{"formula": "Y3ZrO6", "sg": "R-3", "case": "(01-12) surface, ending in O (out of YO2) over Y, O, Y (out of YO) and 2 O and, on the other side, ending in O (out of YO) over YO (out of YO2) and YO2", "xc": "r²SCAN", "mean direction-averaged surface stress (tensile positive) [N/m]": 1.0}
{"formula": "BiCuO2(010) surface", "sg": "C2/m, No. 12", "case": "terminated by BiCuO2 over BiCuO2", "xc": "r²SCAN", "specific surface energy [J m-2]": 0.4}